Cd₃Se₂Te in P6₃mc; PET-OMat-S (machine-learned potential); total energy minus that of the P3m1 configuration in which 33% of pairs are unlike 0.039 meV per atom
Cd₂SSe in P3m1, P3m1 order with 17% unlike pairs; RPBE+D3 (remark: doubtful: it includes the strain energy of another functional's geometry); total energy minus that of the P3m1 configuration in which 33% of pairs are unlike -0.650 meV per atom
LuO₃Y in P3m1, P3m1 order with 17% unlike pairs; MACE-MPA-0 (machine-learned potential); total energy minus that of the P3m1 configuration in which 33% of pairs are unlike 0.173 meV per atom
MgO₂Zn in P3m1, P3m1 order with 17% unlike pairs; vdW-DF-C09 (remark: doubtful: it includes the strain energy of another functional's geometry); total energy minus that of the P3m1 configuration in which 33% of pairs are unlike 6.899 meV per atom
MgO₃Zn₂ in P3m1, P3m1 order with 17% unlike pairs; DFT (PBEsol); total energy minus that of the P3m1 configuration in which 33% of pairs are unlike 2.555 meV per atom
AlGaN₂ in P3m1, P3m1 order with 50% unlike pairs; WC (remark: doubtful: it includes the strain energy of another functional's geometry); total energy minus that of the P3m1 configuration in which 33% of pairs are unlike 1.075 meV per atom
CdHgS2 in P3m1, P3m1 order with 17% unlike pairs; DFT (PBE) (remark: doubtful: it includes the strain energy of another functional's geometry); total energy minus that of the P3m1 configuration in which 33% of pairs are unlike -0.792 meV per atom
AlGa₂N₃ in P6₃mc; r2SCAN meta-GGA; total energy minus that of the P3m1 configuration in which 33% of pairs are unlike 0.037 meV per atom
HgZnTe2 in R3m; PET-MAD-S 1.6+D3(BJ) (machine-learned potential); total energy minus that of the P3m1 configuration in which 33% of pairs are unlike -0.799 meV per atom
Zn3S2Se in P63mc; DFT (PBEsol); total energy minus that of the P3m1 configuration in which 33% of pairs are unlike 0.021 meV per atom
Cd₂Te₃Zn in P3m1, P3m1 order with 17% unlike pairs; PBE+D3(BJ) (remark: doubtful: it includes the strain energy of another functional's geometry); total energy minus that of the P3m1 configuration in which 33% of pairs are unlike 0.214 meV per atom
As₃GaIn₂ in P3m1, P3m1 order with 17% unlike pairs; PET-OMat-S (machine-learned potential); total energy minus that of the P3m1 configuration in which 33% of pairs are unlike 0.213 meV per atom
As₂Ga₃P in P3m1, P3m1 order with 17% unlike pairs; r2SCAN meta-GGA (remark: doubtful: it includes the strain energy of another functional's geometry); total energy minus that of the P3m1 configuration in which 33% of pairs are unlike -0.105 meV per atom
AlGaInP₃ in P3m1, P3m1 order with 0% unlike pairs; PBE+D3 (remark: doubtful: it includes the strain energy of another functional's geometry); total energy minus that of the P3m1 configuration in which 33% of pairs are unlike -0.509 meV per atom
BiNaSeTe in P3m1, P3m1 order with 17% unlike pairs; DFT (PBE); total energy minus that of the P3m1 configuration in which 33% of pairs are unlike 1.836 meV per atom
HgMgTe₃Zn in Cm; r2SCAN+SOC (remark: doubtful: it includes the strain energy of another functional's geometry); total energy minus that of the P3m1 configuration in which 33% of pairs are unlike 0.572 meV per atom
CoZnO2 in P3m1, P3m1 order with 17% unlike pairs; SCAN (remark: doubtful: it includes the strain energy of another functional's geometry); total energy minus that of the P3m1 configuration in which 33% of pairs are unlike -0.381 meV per atom
AsGa₂P in P3m1, P3m1 order with 17% unlike pairs; PET-OMat-S+D3(BJ) (machine-learned potential); total energy minus that of the P3m1 configuration in which 33% of pairs are unlike -0.192 meV per atom